Computed values

* monoclinic Nb2TaN (C2/m): r²SCAN+rVV10 formation energy -0.7 eV/atom
* trigonal Mo6Ta2Zr (P-31m): MS1 formation energy -0.1 eV/atom
* PtPdSi (F-43m): DFT-LDA formation energy -0.7 eV/atom
* cubic Cu4ZnZr (F-43m): AM05 formation energy -0.2 eV/atom
* monoclinic Mg3PBrI2 (Pm): DFT (r2SCAN) formation energy -1.2 eV/atom
* rhombohedral SnGaInSrO6 (R3): MACE-MPA-0 (machine-learned potential) formation energy -2.1 eV/atom
* tetragonal RhPt2Mo4Nb (P-4m2): DFT (PBEsol) formation energy -0.2 eV/atom
* monoclinic SnZrCa2N4 (P2/m): vdW-DF-cx formation energy -1.2 eV/atom
* cubic PtHfBa2O6 (Fm-3m): WC (remark: doubtful: it includes the strain energy of another functional's geometry) formation energy -2.5 eV/atom
* orthorhombic BiAgFr2Br3Cl3 (Fmm2): DFT (r2SCAN) formation energy -1.5 eV/atom
* tetragonal SnZnAg2S4 (I-42m): SevenNet-0+D3(BJ) (machine-learned potential) formation energy -0.4 eV/atom
* monoclinic Al2Cd4AsPN8 (Pm): DFT (PBEsol) formation energy -0.3 eV/atom
* orthorhombic CdZn3O4 (Pmmm): RPA@r²SCAN formation energy -1.5 eV/atom
* orthorhombic MgCa3O4 (Cmmm): RPA@r²SCAN formation energy -3.1 eV/atom
* SrS2 (Immm): MACE-MPA-0 (machine-learned potential) formation energy -1.4 eV/atom
* hexagonal CuCNTe (P63mc): PET-OMat-S (machine-learned potential) formation energy 0.3 eV/atom